[PET-OMat-S (machine-learned potential)] orthorhombic Al1 In2 P2 Sb1 (Imm2): lowest optical phonon at the zone centre (negative if imaginary) = 53.19 cm⁻¹